Simulation summary

DFT (PBEsol) run on neodymium sulfide NdS₂ (P2₁/c) finished: largest atomic spin magnetic moment = 2.887 Bohr magnetons